DFT results

vdW-DF2 predicts that a neutral vacancy on the aluminum sublattice (VAl) (site 3 of 3) in TiCo₆Al₅ (space group Cmmm, #65) (36-atom host supercell) has a density of states within about 0.4 eV of the Fermi energy of 0.485 states/eV per atom.
r²SCAN predicts that the (110) face of Zr₂TaFe (space group P4mm, #99) (4.4 Å thick) has a surface energy per unit area of 1.83 J/m^2.
HSE06 predicts that wurtzite-stannite Cu₂MnSiSe₄ has a calculated largest Eg near the Fermi energy of 1.876 eV, a calculated HOMO-LUMO energy gap ΔEHL of 1.876 eV and a largest single-site spin moment (m_max) of 4.514 μB.
r²SCAN gives ordered CdS₀.₂Te₀.₈ (space group R3m, #160) an E_form of -0.58 eV atom⁻¹.
r²SCAN gives ScTi₄In₅ (space group P4/mmm, #123) a cell volume per atom of 19.6 Å³/atom.
HSE06 predicts that the (010) face of Cs₂PbSn₂Te₄ (space group C2/m, #12) (4.4 Å thick) has a mean distance to the closest neighbouring atom of 2.969 Å, a film thickness measured between the outermost atomic centers of 3.985 Å and a shortest interatomic distance of 2.732 Å.
r²SCAN gives the (100) face of AgCuZn₂ (space group I4̄m2, #119) (3.7 Å thick) (remark: doubtful) a density of states within about 0.2 eV of the Fermi energy of 0.439 states/eV per atom.
HSE06 predicts that the (010) face of Nb₃Mo₂Ru (space group Cmmm, #65) (13.5 Å thick) has a work function of 4.27 eV.
HSE06 predicts that the (100) face of Ru₃CoAl₄ (space group I4/mmm, #139) (6.2 Å thick) has a net spin moment of 0.19 Bohr magnetons per atom.
SOGGA gives a neutral vacancy on the titanium sublattice (VTi) (site 2 of 2) in ordered Zr₀.₄Ti₀.₆C (space group R3̄m, #166) (40-atom host supercell) a density of states within about 0.4 eV of the Fermi energy of 0.269 states/eV per atom.
GGA-PBEsol gives a strontium-on-lanthanum substitution (SrLa) in LaAuPb (space group Cmc2₁, #36) (1-in-8 replacement) a substitutional energy of 0.43 eV.
SevenNet-0 (machine-learned potential) predicts that PdAu₃Al (space group C2/m, #12) (remark: without LO-TO splitting) has a top zone-centre optical mode of 278 1/cm.
HSE06 gives an iridium-on-ruthenium substitution (IrRu) in SrRu₂P₂ (space group I4/mmm, #139) (1-in-10 replacement) a substitutional energy of 0.06 eV.
PBEsol+SOC predicts that the (110) face of MgTaRh₂ (space group P4/mmm, #123) (8.6 Å thick) has a surface energy per unit area of 2.00 J/m^2.
r2SCAN+D3(BJ) predicts that a neutral indium-on-arsenic antisite (InAs) (site 3 of 8) in ordered In₀.₆₂₅Al₀.₃₇₅As (space group Pm, #6) (32-site supercell, all Δμ = 0 relative to the elemental phases) (remark: doubtful: it includes the strain energy of another functional's geometry) has an energy of formation of 2.61 eV.
rMS-RPBEl gives the (110) surface of Ca2AuGa (space group Fm-3m) (10.2 Å film) a work function of 2.94 eV.